Computed values

1. anti-Ruddlesden-Popper Sr4P2O: r²SCAN+rVV10 field gradient Vzz (P) -2.63 ×10²¹ V/m², field gradient's asymmetry (P) 0.00, field gradient Vzz (O) 4.76 ×10²¹ V/m², field gradient's asymmetry (O) 0.00, quadrupole coupling size (O) 2.95 MHz, highest NQR line (O) 0.884 MHz